| compound | symmetry | theory | remark | E − E(I4/m ordering) [meV/atom] |
|---|---|---|---|---|
| Sr2TiSnO6 | P4/mcc | PBE0 | doubtful: it includes the strain energy of another functional's geometry | 7.869 |